Relaxed structures from a DFT study of randomly placed As atoms on Cu sites in Cu (Fm-3m); 12.0 per 100 lattice sites

They can include metastable forms, forms that only their symmetry keeps from distorting, and reference structures, such as a clean host or a free molecule. Many lattices were held, and may come from another functional. Learned potentials proposed many of the starting structures, and made any amorphous part.

A periodic cell (25 As and 183 Cu atoms), relaxed in PBEsol with the lattice free:
208
Lattice="3.6257 -9.1031 9.0811 3.6037 -7.2937 -10.8998 12.6555 5.4658 0.0174" pbc="T T T"
Cu 3.674 -7.261 -10.87
Cu 5.416 -7.269 -9.132
As 7.369 -5.6 -9.064
Cu 9.055 -3.658 -9.071
Cu 16.191 -3.658 -9.116
Cu 10.889 -5.536 -9.044
Cu 12.655 -3.665 -9.007
Cu 14.433 -1.831 -8.985
As 5.404 -9.167 -7.594
Cu 7.28 -7.369 -7.256
Cu 3.572 -7.285 -7.291
Cu 5.405 -5.452 -7.277
Cu 16.232 -5.487 -7.262
Cu 7.231 -3.645 -7.271
Cu 9.079 -9.158 -7.235
Cu 10.883 -7.346 -7.217
Cu 9.075 -5.553 -7.205
Cu 12.697 -5.52 -7.221
Cu 14.445 -3.653 -7.212
Cu 12.649 -1.802 -7.231
Cu 14.449 -0.01 -7.244
As 10.856 -3.768 -7.119
Cu 9.078 -10.932 -5.451
As 5.436 -7.349 -5.48
Cu 3.576 -5.474 -5.475
Cu 7.27 -5.482 -5.49
Cu 5.422 -3.629 -5.487
Cu 7.202 -1.851 -5.494
Cu 7.298 -9.17 -5.442
Cu 10.878 -9.14 -5.448
Cu 9.078 -7.353 -5.444
Cu 12.672 -7.325 -5.436
Cu 16.253 -7.289 -5.417
Cu 10.884 -5.553 -5.395
Cu 14.443 -5.484 -5.442
Cu 9.015 -3.675 -5.442
Cu 12.68 -3.658 -5.398
Cu 16.197 -3.667 -5.425
Cu 10.859 -1.839 -5.415
Cu 14.425 -1.837 -5.44
Cu 12.644 -0.028 -5.441
As 5.425 -11.038 -5.333
Cu 9.109 -9.121 -3.66
Cu 14.45 -7.3 -3.656
Cu 9.067 -5.563 -3.691
Cu 7.236 -3.661 -3.7
Cu 5.348 -1.805 -3.738
Cu 10.923 -0.01 -3.654
Cu 9.062 -12.73 -3.634
Cu 7.289 -10.939 -3.614
Cu 10.856 -10.928 -3.626
Cu 14.428 -10.898 -3.611
Cu 5.389 -9.113 -3.628
Cu 12.652 -9.123 -3.637
Cu 16.251 -9.07 -3.598
Cu 3.525 -7.308 -3.64
Cu 7.296 -7.322 -3.641
Cu 10.881 -7.336 -3.633
Cu 18.088 -7.292 -3.56
As 5.401 -5.468 -3.636
Cu 12.645 -5.488 -3.647
Cu 16.238 -5.458 -3.605
Cu 10.884 -3.668 -3.638
Cu 3.582 -3.629 -3.616
Cu 14.424 -3.629 -3.636
Cu 9.05 -1.858 -3.648
Cu 12.641 -1.833 -3.619
Cu 14.416 -0.025 -3.606
Cu 12.639 1.812 -3.607
As 7.058 -1.633 -1.954
As 14.433 -12.906 -1.893
Cu 14.419 -9.046 -1.864
As 9.114 -3.851 -1.916
As 9.183 0.163 -1.884
Cu 9.052 -14.557 -1.808
Cu 7.251 -12.712 -1.834
Cu 10.839 -12.732 -1.807
Cu 5.405 -10.913 -1.808
Cu 9.082 -10.882 -1.842
Cu 12.606 -10.922 -1.813
Cu 16.212 -10.895 -1.765
As 7.218 -9.078 -1.806
Cu 10.867 -9.099 -1.814
As 18.111 -9.08 -1.774
Cu 5.397 -7.267 -1.83
Cu 9.08 -7.295 -1.817
Cu 12.628 -7.304 -1.821
Cu 16.245 -7.254 -1.803
Cu 3.516 -5.465 -1.809
Cu 7.235 -5.489 -1.78
Cu 10.889 -5.527 -1.818
As 14.435 -5.467 -1.792
Cu 1.754 -3.659 -1.789
Cu 12.638 -3.625 -1.803
Cu 16.242 -3.631 -1.831
Cu 3.561 -1.819 -1.809
Cu 10.848 -1.84 -1.805
Cu 14.395 -1.808 -1.827
Cu 5.314 0.029 -1.828
Cu 12.642 -0.009 -1.804
Cu 10.929 1.884 -1.832
Cu 12.709 3.652 -1.779
As 5.289 -3.625 -1.572
Cu 7.215 -14.581 0.038
As 8.924 -12.605 -0.009
Cu 7.179 -10.874 0.026
Cu 10.852 -10.892 0.008
As 14.443 -10.614 0.012
Cu 5.392 -9.097 0.006
Cu 9.057 -9.076 0.026
Cu 12.586 -9.022 -0.007
Cu 16.321 -9.018 0.04
As 3.584 -7.288 -0.006
Cu 7.237 -7.262 0.027
Cu 10.834 -7.272 0.005
Cu 14.459 -7.286 0.031
Cu 18.07 -7.216 0.016
Cu 9.051 -5.509 0.034
Cu 12.638 -5.47 0.029
Cu 16.274 -5.462 0.026
Cu 10.896 -3.685 0.028
Cu 14.423 -3.634 0.031
Cu 1.817 -1.834 0.014
Cu 12.637 -1.833 0.013
Cu 3.612 -0.038 -0.02
Cu 7.262 -0.024 0.05
Cu 14.398 -0.01 0.014
Cu 5.422 1.757 -0.014
Cu 12.656 1.787 0.021
As 10.86 3.668 0.01
Cu 5.439 -5.488 0.076
Cu 3.531 -3.65 0.078
Cu 7.275 -3.687 0.105
Cu 5.431 -1.781 0.068
Cu 10.903 -0.015 0.058
Cu 9.088 1.784 0.056
As 9.155 -1.877 0.36
Cu 7.2 -12.742 1.826
Cu 5.4 -10.877 1.785
Cu 9.014 -10.892 1.831
Cu 12.638 -10.933 1.787
Cu 7.198 -9.083 1.802
Cu 10.811 -9.094 1.785
Cu 5.413 -7.282 1.831
Cu 9.032 -7.272 1.791
Cu 16.255 -7.254 1.809
Cu 12.658 -7.23 1.782
Cu 7.228 -5.487 1.84
Cu 10.858 -5.456 1.806
Cu 14.47 -5.455 1.827
Cu 3.611 -5.444 1.849
Cu 1.763 -3.732 1.758
Cu 5.439 -3.655 1.846
Cu 12.668 -3.645 1.808
Cu 16.258 -3.647 1.816
Cu 3.699 -1.841 1.785
Cu 14.431 -1.799 1.841
Cu 12.651 -0.011 1.847
Cu 14.48 -9.025 1.871
Cu 9.063 -3.727 1.921
Cu 7.227 -1.865 1.907
Cu 10.94 -1.836 1.94
Cu 5.521 -0.063 1.867
Cu 9.071 0.009 1.925
Cu 10.852 1.775 1.892
Cu 8.97 -9.113 3.533
Cu 10.855 -7.259 3.537
Cu 7.208 -10.922 3.603
Cu 5.414 -9.09 3.582
As 12.646 -9.101 3.601
Cu 7.147 -7.285 3.573
As 18.033 -7.283 3.644
Cu 3.621 -7.244 3.615
Cu 14.481 -7.234 3.634
Cu 5.419 -5.452 3.628
Cu 9.01 -5.484 3.615
Cu 12.697 -5.434 3.585
Cu 16.258 -5.438 3.608
Cu 3.652 -3.66 3.607
Cu 10.868 -3.637 3.643
Cu 14.495 -3.609 3.56
Cu 12.705 -1.774 3.646
Cu 14.478 -0.006 3.633
Cu 7.246 -3.674 3.651
Cu 9.067 -1.85 3.688
Cu 10.881 -0.015 3.692
Cu 10.757 -9.048 5.313
Cu 7.133 -9.168 5.422
As 8.827 -7.374 5.371
Cu 5.428 -7.244 5.435
Cu 12.699 -7.216 5.417
As 10.861 -5.471 5.418
Cu 14.514 -5.452 5.412
Cu 7.184 -5.436 5.44
Cu 5.43 -10.957 5.472
Cu 3.688 -5.433 5.455
Cu 9.017 -3.633 5.464
As 16.35 -3.631 5.481
As 12.791 -3.479 5.459
Cu 10.844 -1.798 5.468
Cu 14.542 -1.715 5.465
Cu 10.859 -7.349 7.24
Cu 12.723 -5.412 7.248
Cu 5.468 -9.098 7.318
Cu 7.171 -7.267 7.289
Cu 3.7 -7.233 7.268
Cu 8.967 -5.462 7.271
Cu 14.524 -3.596 7.308

A periodic cell (25 As and 183 Cu atoms), relaxed in PBEsol with the lattice free:
208
Lattice="3.6198 -7.2719 -10.8933 -10.8902 3.6287 -7.2677 7.2475 10.8869 -3.6145" pbc="T T T"
Cu -3.634 1.798 -19.955
Cu -1.858 3.63 -19.937
Cu -0.017 5.419 -19.936
Cu -3.645 -0.025 -18.159
Cu -1.932 1.798 -18.221
Cu -0.05 3.652 -18.188
Cu 1.741 5.417 -18.153
Cu -5.446 -1.791 -18.136
Cu -3.655 3.637 -18.147
Cu -1.855 5.415 -18.117
Cu 5.373 5.439 -18.121
Cu -0.016 7.245 -18.123
As -0.24 1.795 -16.544
Cu -1.897 -0.071 -16.358
Cu -5.446 -0.023 -16.364
Cu -0.066 5.476 -16.358
Cu 1.755 7.28 -16.362
Cu -5.461 -3.667 -16.297
Cu -7.244 -1.829 -16.346
Cu -3.671 -1.836 -16.333
Cu -3.664 1.793 -16.345
Cu 3.634 1.79 -16.34
Cu 1.728 3.576 -16.336
Cu 5.414 3.633 -16.307
Cu -1.927 3.664 -16.349
As 3.53 5.423 -16.334
Cu -3.658 5.462 -16.317
Cu -1.84 7.257 -16.32
Cu 0.002 9.046 -16.346
Cu -5.463 -1.844 -14.558
Cu -1.865 -1.85 -14.582
Cu -7.209 -0.035 -14.571
Cu -3.675 -0.046 -14.562
Cu -0.019 -0.008 -14.613
Cu -5.421 1.762 -14.561
Cu 3.614 7.277 -14.554
Cu 1.789 9.068 -14.556
Cu -0.03 -3.682 -14.518
Cu -3.655 -3.633 -14.537
Cu 1.811 -1.888 -14.549
Cu 3.718 -0.034 -14.483
Cu -1.894 1.775 -14.549
Cu 5.445 1.842 -14.498
Cu -3.66 3.622 -14.524
Cu 3.66 3.689 -14.483
Cu 7.189 3.671 -14.489
Cu -5.414 5.471 -14.526
Cu -1.931 5.528 -14.495
Cu 1.762 5.472 -14.523
Cu 5.439 5.483 -14.497
Cu -3.672 7.277 -14.498
Cu -0.047 7.261 -14.533
Cu -1.765 8.999 -14.514
As 2.032 1.822 -14.4
As -0.177 3.86 -14.418
Cu -3.676 -1.816 -12.759
As -0.024 -1.819 -12.75
Cu -8.945 -0.004 -12.758
Cu -5.464 -0.044 -12.754
Cu -1.866 -0.014 -12.794
Cu -3.686 1.759 -12.777
Cu -0.054 1.815 -12.797
Cu 5.429 7.313 -12.752
Cu -0.023 -5.457 -12.682
Cu 1.813 -3.706 -12.704
Cu -1.841 -3.634 -12.733
As 3.676 -1.852 -12.686
Cu 1.811 -0.037 -12.733
Cu 5.49 0.011 -12.653
Cu -7.216 1.764 -12.725
Cu 3.775 1.842 -12.673
Cu 7.19 1.818 -12.658
Cu -5.442 3.608 -12.732
Cu -1.916 3.602 -12.686
Cu 1.821 3.702 -12.665
Cu 5.425 3.656 -12.694
Cu -3.701 5.452 -12.72
Cu 3.59 5.48 -12.695
Cu 7.221 5.513 -12.685
Cu -5.447 7.248 -12.684
Cu -1.891 7.276 -12.69
As 1.774 7.273 -12.694
Cu 3.596 9.046 -12.706
Cu -0.049 9.069 -12.687
Cu -1.8 10.842 -12.666
Cu -0.066 5.489 -12.62
Cu -3.636 9.031 -12.635
As 8.916 3.675 -12.537
Cu -3.67 -0.069 -10.959
Cu -0.054 -0.043 -10.96
Cu -1.877 1.742 -11.021
Cu -5.488 1.754 -10.964
As 1.954 1.791 -10.99
Cu -3.718 3.603 -10.982
Cu -1.975 5.438 -10.979
Cu 1.793 -5.416 -10.886
Cu 3.639 -3.656 -10.875
Cu -0.009 -3.641 -10.914
Cu -1.883 -1.833 -10.931
Cu 1.823 -1.843 -10.86
Cu 5.493 -1.831 -10.855
Cu -7.224 -0.058 -10.91
Cu 3.686 -0.027 -10.871
Cu -8.994 1.784 -10.935
Cu -0.04 3.55 -10.933
Cu -7.195 3.575 -10.91
Cu -5.43 5.427 -10.888
As 5.314 5.364 -10.853
Cu -3.677 7.258 -10.862
Cu -0.105 7.316 -10.888
Cu 3.669 7.299 -10.865
As 7.368 7.414 -10.919
Cu -1.861 9.086 -10.855
Cu 1.773 9.131 -10.86
Cu -0.031 10.838 -10.873
Cu -1.834 12.592 -10.88
Cu 5.455 1.814 -10.839
Cu 3.59 3.645 -10.82
Cu 7.203 3.613 -10.811
Cu 1.793 5.453 -10.819
Cu 9.104 5.474 -10.842
Cu -5.446 9.018 -10.786
Cu -3.636 10.87 -10.799
As -0.217 5.403 -9.291
As -3.705 1.776 -9.156
Cu -1.951 3.59 -9.197
Cu 1.871 -3.621 -9.122
Cu 0.011 -1.792 -9.128
Cu 3.667 -1.842 -9.101
Cu -5.488 -0.052 -9.099
Cu -1.866 -0.109 -9.116
Cu 1.817 -0.02 -9.116
Cu 5.487 -0.003 -9.09
Cu -7.273 1.729 -9.12
As -0.124 1.669 -9.111
Cu -9.029 3.544 -9.137
Cu -5.457 3.595 -9.11
Cu -7.22 5.415 -9.055
Cu -3.695 5.428 -9.097
Cu 7.272 5.389 -9.067
Cu -5.466 7.222 -9.056
Cu -1.897 7.279 -9.09
Cu -3.662 9.059 -9.052
Cu -0.056 9.095 -9.058
Cu 3.637 9.13 -9.088
Cu 3.666 1.841 -9.048
Cu 5.439 3.622 -9.001
Cu 1.81 3.665 -8.997
Cu 3.638 5.472 -8.968
Cu 5.48 7.296 -9.034
As 1.936 7.386 -8.98
Cu -1.847 10.87 -9.046
Cu 1.75 10.896 -9.045
Cu -0.066 12.655 -9.042
As -10.796 3.583 -7.396
Cu -1.82 -1.783 -7.282
Cu 1.894 -1.78 -7.292
Cu -3.648 -0.05 -7.3
Cu 0.008 0.001 -7.261
As 3.661 -0.002 -7.271
Cu -5.5 1.752 -7.268
Cu -1.81 1.828 -7.267
As -7.247 3.576 -7.263
Cu -3.653 3.641 -7.292
Cu -1.828 5.332 -7.35
Cu -5.45 5.43 -7.258
As 7.482 7.136 -7.33
Cu -3.678 7.195 -7.325
Cu 0.038 7.241 -7.31
Cu -1.827 9.061 -7.28
As 5.352 9.328 -7.311
Cu -0.042 10.854 -7.254
Cu 1.872 1.8 -7.237
Cu 3.669 3.653 -7.223
Cu 1.927 5.496 -7.159
Cu 5.459 5.464 -7.199
Cu 1.795 9.127 -7.188
Cu 3.544 10.962 -7.224
Cu 3.713 7.32 -7.148
As 0.135 3.601 -6.978
As -1.7 7.011 -5.581
Cu 0.064 -1.732 -5.468
Cu -1.798 0.058 -5.516
As -3.649 1.83 -5.477
Cu -3.666 5.391 -5.485
Cu 7.261 9.006 -5.491
Cu 1.862 -0.034 -5.44
Cu 0.046 1.752 -5.399
Cu 3.7 1.83 -5.424
Cu -5.47 3.622 -5.431
Cu -1.821 3.612 -5.407
Cu 0.127 5.438 -5.387
Cu 3.649 5.428 -5.366
Cu 1.849 7.298 -5.39
Cu 3.58 9.157 -5.36
Cu 5.405 10.951 -5.399
Cu 1.942 3.637 -5.347
As 5.368 7.192 -5.17
Cu 0.029 0.013 -3.638
Cu -1.796 1.827 -3.597
As 1.882 1.79 -3.577
Cu 0.011 3.609 -3.618
Cu 3.695 3.631 -3.573
Cu 1.891 5.452 -3.589
Cu 5.408 9.139 -3.551
Cu 3.577 7.308 -3.528
Cu 0.008 1.814 -1.803
Cu 1.865 3.617 -1.771

A periodic cell (25 As and 183 Cu atoms), relaxed in PBEsol with the lattice free:
208
Lattice="0.0455 7.2503 10.8758 -0.0311 -10.8944 7.2632 14.5003 0.0568 0.0229" pbc="T T T"
Cu 0.03 -1.714 1.713
Cu 3.646 -1.76 1.773
As 7.126 -1.646 1.832
Cu 1.826 0 1.794
Cu 5.402 0.078 1.825
As 10.982 -1.654 1.883
Cu 9.061 0.078 1.863
Cu 12.731 0.079 1.862
As 0.116 -3.533 3.311
Cu 5.49 -5.371 3.635
Cu 3.665 -3.574 3.601
Cu 7.232 -3.592 3.634
Cu 10.857 -3.606 3.645
Cu 1.889 -1.772 3.566
Cu 5.416 -1.763 3.639
Cu 0.036 0.029 3.621
Cu 3.642 0.012 3.618
Cu 8.986 -5.472 3.692
Cu 9.069 -1.762 3.666
Cu 12.755 -1.761 3.693
Cu 7.261 0.087 3.666
Cu 10.9 0.072 3.691
Cu 1.836 1.783 3.652
Cu 5.452 1.809 3.687
Cu 9.088 1.846 3.671
Cu 12.705 1.861 3.678
Cu 12.484 -7.337 5.429
Cu 1.788 -7.225 5.444
Cu 7.238 -5.422 5.45
Cu 5.42 -3.576 5.402
Cu 9.083 -3.6 5.42
Cu 3.689 -1.782 5.427
Cu 10.887 -1.826 5.43
Cu 7.26 -1.72 5.39
Cu 1.88 -0.033 5.397
Cu 5.461 0.041 5.44
Cu 9.055 0.049 5.424
Cu 3.677 1.83 5.417
Cu 8.991 -7.253 5.493
Cu 5.517 -7.218 5.508
Cu 10.787 -5.451 5.478
Cu 3.672 -5.371 5.47
As 0.199 -5.335 5.493
Cu 12.663 -3.657 5.451
Cu 1.953 -3.539 5.468
Cu 12.707 0.086 5.458
Cu 7.271 1.842 5.461
Cu 10.887 1.883 5.457
Cu 14.511 1.882 5.455
Cu 1.84 3.635 5.477
Cu 9.084 3.639 5.483
Cu 12.713 3.659 5.478
As 0.025 -1.719 5.595
As 7.232 -3.47 7.133
Cu 1.787 -9.073 7.232
Cu 5.426 -9.077 7.246
As 14.236 -7.446 7.198
Cu 3.624 -7.226 7.22
Cu 12.708 -5.453 7.244
Cu 9.036 -5.438 7.24
Cu 10.898 -3.638 7.237
Cu 9.077 -1.777 7.212
Cu 5.46 -1.74 7.227
Cu 3.702 0.013 7.224
As 10.882 0.027 7.229
Cu 7.255 0.053 7.238
As 1.872 1.697 7.172
Cu 5.496 1.836 7.247
Cu 7.284 3.654 7.249
Cu 3.626 -10.87 7.267
Cu 7.224 -10.829 7.275
Cu 12.526 -9.168 7.268
Cu 9.021 -9.06 7.31
Cu 7.256 -7.254 7.304
Cu 10.809 -7.276 7.266
Cu 1.917 -5.381 7.297
Cu 5.437 -5.412 7.281
Cu 0.052 -3.653 7.328
Cu 3.681 -3.605 7.285
Cu 1.873 -1.794 7.309
Cu 12.704 -1.839 7.278
Cu 14.497 0.089 7.35
Cu 9.045 1.869 7.257
Cu 12.682 1.91 7.266
Cu 10.871 3.665 7.274
Cu 14.517 3.699 7.285
As 3.823 3.813 7.3
Cu 10.868 -1.837 9.013
Cu 9.036 0.044 9.028
Cu 5.489 0.07 9.048
Cu 7.27 1.842 9.048
Cu 9.054 3.66 9.048
Cu 3.576 -9.144 9.064
Cu 7.25 -9.063 9.117
Cu 10.848 -9.069 9.12
Cu 14.462 -9.092 9.12
As 1.849 -7.356 9.092
As 5.343 -7.394 9.098
Cu 9.084 -7.309 9.114
Cu 12.656 -7.299 9.139
Cu 0.021 -5.492 9.104
As 10.908 -5.456 9.086
Cu 3.66 -5.39 9.105
Cu 12.742 -3.655 9.06
Cu 1.813 -3.615 9.102
Cu 5.49 -3.606 9.111
Cu 9.07 -3.58 9.051
Cu 0.021 -1.837 9.078
As 3.675 -1.782 9.102
Cu 7.245 -1.743 9.059
Cu 1.829 0.023 9.105
Cu 12.623 0.011 9.093
Cu 3.69 1.845 9.065
Cu 10.836 1.877 9.081
Cu 1.854 3.652 9.079
Cu 5.541 3.654 9.098
Cu 12.628 3.731 9.095
Cu 10.838 5.448 9.08
Cu 3.733 5.494 9.106
Cu 7.298 5.463 9.067
Cu 14.504 5.49 9.069
As 7.372 -5.435 9.245
As 14.305 1.904 9.214
Cu 9.037 1.799 10.812
Cu 1.88 5.449 10.844
Cu 12.72 5.512 10.842
Cu 3.622 -7.252 10.946
Cu 14.478 -7.251 10.949
Cu 12.711 -5.477 10.944
Cu 0.008 -3.656 10.919
Cu 10.884 -3.695 10.9
Cu 3.706 -3.572 10.939
Cu 7.238 -3.588 10.947
Cu 1.818 -1.819 10.901
Cu 5.471 -1.768 10.918
As 9.047 -1.803 10.881
As 12.659 -1.847 10.875
Cu 7.228 0.034 10.863
Cu 10.813 0.04 10.869
Cu 14.458 0.039 10.882
Cu 3.686 0.066 10.876
Cu 5.477 1.839 10.863
Cu 1.881 1.881 10.856
Cu 12.577 1.867 10.919
Cu 7.262 3.627 10.862
Cu 0.04 3.688 10.887
Cu 3.704 3.658 10.854
Cu 10.848 3.67 10.862
Cu 5.485 5.473 10.852
Cu 9.053 5.459 10.885
Cu 10.844 7.256 10.895
Cu 7.27 -7.283 10.956
Cu 10.863 -7.277 10.951
Cu 9.083 -5.469 11.014
Cu 5.451 -5.409 10.951
As 1.883 -5.304 11.058
As 1.723 0.027 12.561
Cu 1.969 3.673 12.592
Cu 12.674 3.707 12.627
Cu 5.477 -7.236 12.706
Cu 10.878 -5.468 12.738
Cu 7.246 -5.421 12.736
Cu 12.696 -3.667 12.721
Cu 5.466 -3.572 12.733
Cu 9.035 -3.645 12.723
Cu 3.675 -1.771 12.737
Cu 7.23 -1.789 12.742
Cu 10.824 -1.827 12.732
Cu 5.489 0.014 12.69
Cu 9.014 -0.003 12.714
Cu 12.618 -0.043 12.668
Cu 7.219 1.765 12.685
Cu 10.826 1.76 12.663
Cu 3.733 1.862 12.668
Cu 14.44 1.86 12.657
As 9.045 3.401 12.683
Cu 5.459 3.646 12.678
Cu 3.704 -5.375 12.751
Cu 14.487 -5.426 12.769
Cu 1.854 -3.557 12.768
Cu 14.482 -1.805 12.768
As 12.466 1.678 14.444
Cu 1.917 1.842 14.438
Cu 9.007 -5.452 14.517
Cu 12.687 -5.453 14.544
Cu 1.816 -5.435 14.534
Cu 5.53 -5.347 14.545
Cu 3.686 -3.578 14.525
Cu 7.258 -3.601 14.535
As 10.83 -3.62 14.535
Cu 14.484 -3.61 14.5
Cu 12.66 -1.824 14.518
Cu 1.823 -1.748 14.518
Cu 10.748 -0.07 14.516
Cu 7.28 0.004 14.534
Cu 14.445 0.057 14.537
Cu 5.516 -1.822 14.556
Cu 8.99 -1.803 14.56
As 3.83 0.04 14.65
Cu 14.443 -1.815 16.249
As 1.843 -3.611 16.304
Cu 5.501 -3.596 16.35
Cu 12.647 -3.635 16.338
Cu 9.006 -3.637 16.379
Cu 3.689 -1.784 16.359
Cu 7.276 -1.802 16.373
Cu 10.78 -1.839 16.37
Cu 14.483 -3.588 18.126
